ωB97M-V/SMD//B3LYP-D4 predicts that the intermediate in the aqueous oxidation of the Si-H bond of Si(OH)3-H by H2O2 with NH3 (3 further explicit waters, etchant at 1 mol/L, its parts already together, multistep oxidation; at this point: adduct) has a Si-H Wiberg bond order (bond to the leaving group) of 0.78, an intrinsic atomic orbital charge on the central Si of 1.61 e and an intrinsic atomic orbital charge on the leaving H of -0.26 e.

ωB97M-V/SMD//B3LYP-D4 gives the first transition state in the aqueous cleavage of the Si-H bond of SiH2(OH)-H by water (3 further explicit waters, in pure water, associative path; at this point: Si-O forms and 2 H transfers) a Si-H Wiberg bond order (bond to the leaving group) of 0.90, an intrinsic atomic orbital charge on the central Si of 1.01 e, an intrinsic atomic orbital charge on the leaving H of -0.21 e and a Si-O Wiberg bond order (forming bond) of 0.46.

ωB97M-V/SMD//B3LYP-D4 gives the first transition state in the aqueous oxidation of the Si-H bond of Si(SiH3)(OH)2-H (a cluster model of silicon) by H2O2 with HCl (3 further explicit waters, etchant at 1 mol/L, its parts already together, multistep oxidation; at this point: Si-O forms and 2 H transfers) a Si-H Wiberg bond order (bond to the leaving group) of 0.86, an intrinsic atomic orbital charge on the central Si of 1.16 e, an intrinsic atomic orbital charge on the leaving H of -0.18 e and a Si-O Wiberg bond order (forming bond) of 0.41.

ωB97M-V/SMD//B3LYP-D4 predicts that the intermediate in the aqueous oxidation of the Si-H bond of SiH(SiH3)F-H (a cluster model of silicon) by H2O2 (3 further explicit waters, etchant at 1 mol/L, multistep oxidation; at this point: adduct) has a Si-H Wiberg bond order (bond to the leaving group) of 0.88, an intrinsic atomic orbital charge on the central Si of 0.92 e, an intrinsic atomic orbital charge on the leaving H of -0.20 e and a Si-O Wiberg bond order (new bond) of 0.39.

ωB97M-V/SMD//B3LYP-D4 predicts that the second transition state in the aqueous oxidation of the Si-H bond of SiH(SiH3)2-H (a cluster model of silicon) by H2O2 (1 further explicit water, etchant at 1 mol/L, multistep oxidation; at this point: H-O forms, Si-H breaks and O-O breaks) has a Si-H Wiberg bond order (bond to the leaving group) of 0.74, an intrinsic atomic orbital charge on the central Si of 0.48 e and an intrinsic atomic orbital charge on the leaving H of -0.14 e.

ωB97M-V/SMD//B3LYP-D4 predicts that the intermediate in the aqueous oxidation of the Si-H bond of Si(SiH3)2(OH)-H (a cluster model of silicon) by H2O2 with NH3 (3 further explicit waters, etchant at 1 mol/L, its parts already together, multistep oxidation; at this point: adduct) has a Si-H Wiberg bond order (bond to the leaving group) of 0.90, an intrinsic atomic orbital charge on the central Si of 0.70 e and an intrinsic atomic orbital charge on the leaving H of -0.18 e.

ωB97M-V/SMD//B3LYP-D4 predicts that the intermediate in the aqueous oxidation of the Si-H bond of Si(SiH3)3-H (a cluster model of silicon) by H2O2 (4 further explicit waters, etchant at 1 mol/L, multistep oxidation; at this point: adduct) has a Si-H Wiberg bond order (bond to the leaving group) of 0.90, an intrinsic atomic orbital charge on the central Si of 0.26 e, an intrinsic atomic orbital charge on the leaving H of -0.15 e and a Si-O Wiberg bond order (new bond) of 0.27.